DFT results

P2-NaCoO<sub>2</sub> [#194] was studied in GGA-PBE, where its volume per atom equals 9.8 Å³ per atom.